Calculated properties

Pb4MnSe2Te3 (#107), -2.4% biaxial strain in the (001) plane by DFT-HSE06 (remark: not the ground state) → εzz (z normal to the (001) plane) 0.390 %
Sn2Mn3S3Se2 (#160) by DFT-r2SCAN (remark: doubtful: it includes the strain energy of another functional's geometry) → enthalpy of formation -0.61 eV per atom
Nb6Co7 μ phase by DFT-PBEsol → net magnetization 0.08 μB per atom
AgBiS (#1), at 4 GPa by DFT-PBEsol → lattice parameter a 4.264 angstrom, b-axis lattice constant 5.572 angstrom, cell parameter along the c axis 6.154 angstrom, density 8.390 g/cm3, mean nearest-neighbor separation 2.520 angstrom, shortest center-to-vertex distance in the Ag coordination polyhedron 2.398 angstrom